Computed values

r2SCAN+SOC predicts that Zn3PtSn8 (#221) (remark: doubtful) has a density of states within about 0.4 eV of the Fermi level of 0.468 states/eV per atom.
LDA gives ordered Zr1.75Ti0.25N (#44) a density of states within about 0.4 eV of the Fermi level of 0.546 states/eV per atom.
revTPSS predicts that PdAgSn4 (#123) has a density of states within about 0.4 eV of the Fermi level of 0.467 states/eV per atom.
PBEsol gives Y6Zn3AlGa2 (#71) a density of states within about 0.4 eV of the Fermi level of 0.642 states/eV per atom.
HSEsol predicts that Mn2BiS (C2/m) has a density of states within about 0.4 eV of the Fermi level of 0.212 states/eV per atom, a spin polarisation near the Fermi level of -7.19 % and a largest spin moment on one atom of 4.521 μB.
PBEsol gives TaRh3 (#166) a density of states within about 0.4 eV of the Fermi level of 0.582 states/eV per atom.
optB88-vdW gives AgPd2Sn (P4/mmm) a density of states within about 0.4 eV of the Fermi level of 0.432 states/eV per atom.
r2SCAN-L predicts that In3AsSeS (#5) has a density of states within about 0.4 eV of the Fermi level of 0.281 states/eV per atom.
LDA predicts that VPd (#129) has a density of states within about 0.4 eV of the Fermi level of 1.054 states/eV per atom.
r2SCAN predicts that Ni3PdTl8 (Pm-3m) (remark: doubtful) has a density of states within about 0.4 eV of the Fermi level of 0.512 states/eV per atom.
WC predicts that A15 Nb3Te has a density of states within about 0.4 eV of the Fermi level of 0.530 states/eV per atom.
r2SCAN predicts that InNiCu2Sn8 (#139) has a density of states within about 0.4 eV of the Fermi level of 0.453 states/eV per atom.
r2SCAN predicts that FeRu2Al (#166) has a density of states within about 0.4 eV of the Fermi level of 0.555 states/eV per atom, a highest zone-centre vibration of the computed cell of 347.4 cm⁻¹ and a largest spin moment on one atom of 3.135 μB.
optB88-vdW predicts that Ba2Ir2CoRhB4 (C222) has a density of states within about 0.4 eV of the Fermi level of 0.329 states/eV per atom.
r2SCAN gives NiAu5Sn6 (#148) a density of states within about 0.4 eV of the Fermi level of 0.365 states/eV per atom and a highest zone-centre vibration of the computed cell of 187.1 cm⁻¹.
PBEsol predicts that SrCaIn2Sn8 (C2/m) has a density of states within about 0.4 eV of the Fermi level of 0.445 states/eV per atom, a highest zone-centre vibration of the computed cell of 154.1 cm⁻¹ and an energy of mixing from SrInSn4 and CaInSn4 in the Immm structure of 3.551 meV/atom.
LDA gives LaYCoNiSe6 (#146) a density of states within about 0.4 eV of the Fermi level of 0.587 states/eV per atom and an energy of mixing from La2CoNiSe6 and Y2CoNiSe6 in the R-3 structure of 11.85 meV/atom.
rVV10 predicts that V2CAs2 (#12) has a density of states within about 0.4 eV of the Fermi level of 0.658 states/eV per atom.
PBEsol predicts that Ca6PdSb2Au3 (#71) has a density of states within about 0.4 eV of the Fermi level of 0.325 states/eV per atom, a shear modulus (Hill average) of 25.62 GPa, a Young's modulus (Hill average) of 65.43 GPa, a highest zone-centre vibration of the computed cell of 214.3 cm⁻¹, an energy of mixing from Ca2PdAu and Ca2SbAu in the Fm-3m structure of 10.48 meV/atom and a Poisson's ratio (Hill average) of 0.277.
HSE06 gives Hf3Nb5Ru4 (#139) (-2% axial strain in the [001] direction) a density of states within about 0.4 eV of the Fermi level of 0.456 states/eV per atom.
rVV10 gives ordered GeTe0.5Se1.5 (#164) a density of states within about 0.4 eV of the Fermi level of 0.592 states/eV per atom and a highest zone-centre vibration of the computed cell of 176.6 cm⁻¹.
rev-vdW-DF2 gives W4AlC (#97) a density of states within about 0.4 eV of the Fermi level of 0.608 states/eV per atom.
PBEsol predicts that La3YPSbBi2 (#6) has a density of states within about 0.4 eV of the Fermi level of 0.249 states/eV per atom, a highest zone-centre vibration of the computed cell of 208.2 cm⁻¹ and an energy of mixing from La4PSbBi2 and Y4PSbBi2 in the P2/m structure of 3.851 meV/atom.
HSE06 predicts that TiPd2Zn (#139) has a density of states within about 0.4 eV of the Fermi level of 0.408 states/eV per atom.
HSE06 predicts that Ti6ReMoNi4 (#139) has a density of states within about 0.4 eV of the Fermi level of 0.693 states/eV per atom.
r2SCAN predicts that ordered Y3Al0.5Ga0.5Se2 (#12) (+1.5% equibiaxial strain in (001), other strain components zero) has a density of states within about 0.4 eV of the Fermi level of 0.247 states/eV per atom, an energy relative to the unstrained cell of 5.520 meV/atom and a mean in-plane stress, positive in tension of 2.286 GPa.
MS-B86bl gives Ti3MoNi2 (P4/mmm) a density of states within about 0.4 eV of the Fermi level of 1.041 states/eV per atom.
HISS predicts that NbNiB4 (#65) (in the unit cell of ZrNiB4) has a density of states within about 0.4 eV of the Fermi level of 0.244 states/eV per atom.
PBEsol predicts that BaCoIrO6 (P312) has a density of states within about 0.4 eV of the Fermi level of 0.580 states/eV per atom, a shear modulus (Hill average) of 37.89 GPa, a Young's modulus (Hill average) of 101.0 GPa, a highest zone-centre vibration of the computed cell of 713.0 cm⁻¹, an energy of mixing from BaIr2O6 and BaCo2O6 in the P-31m structure of -58.35 meV/atom and a Poisson's ratio (Hill average) of 0.332.
rSCAN predicts that fluorite-type AuIn2 has a density of states within about 0.4 eV of the Fermi level of 0.321 states/eV per atom.
HSEsol predicts that Si5C (P-6m2) (-3% uniaxial strain along [1-100]) has a density of states within about 0.4 eV of the Fermi level of 0.078 states/eV per atom, an energy relative to the unstrained cell of 8.077 meV/atom and a uniaxial stress, positive in tension of -4.936 GPa.
LDA predicts that TaTiHf4Si4 (P4/m) has a density of states within about 0.4 eV of the Fermi level of 0.637 states/eV per atom.